DFT results

HSE06 gives BIn2N5Y2 (space group R-3m) a lowest q = 0 optical phonon frequency ν_opt (minus sign if imaginary) of -547.1 cm⁻¹.